- SrGe3 [I4/mmm]: r2SCAN+rVV10 volumetric mass density 5.66 g/cm^3, signed distance to the hull of all other phases (positive above) 128 meV per atom, energy of cohesion 3.85 eV per atom, DOS at the Fermi level 0.37 per eV per atom
- PtCeSi2 [Cmcm, #63]: r2SCAN elongation of the Wulff polyhedron 1.09, flatness of the minimum-surface-energy crystal shape 1.032, area-averaged γ of the equilibrium crystal shape (ECS) 1.35 J/m^2, formation energy of a 5-nanometer particle -0.869 eV per atom, particle sphericity from the Wulff construction 0.96
- stannite InZn2CuS4 [I-42m, #121]: HSE06+D3 average volume per atom 19.9 A^3/atom
- ThIn2Se3 (1 0 -1) [P21/m, #11]: r2SCAN+rVV10 surface energy σ 0.18 J/m^2
- thorium oxyselenide [P4/nmm, #129]: DD-r2SCANH with spin-orbit coupling offset of the lowest direct gap above the band gap computed with DD-r²SCANH 0.00 eV
- BaMg8Al4 [I4/mmm]: r2SCAN average volume per atom 22.4 A^3/atom
- BiPd3 [Pmma, #51]: r2SCAN volumetric mass density 12.69 g/cm^3, signed distance to the hull of all other phases (positive above) -2 meV per atom, energy of cohesion 3.89 eV per atom, DOS at the Fermi level 0.43 per eV per atom
- Al31BiBa16O64 [P1, #1]: HSE06 calculated band gap in the presence of spin-orbit coupling 4.63 eV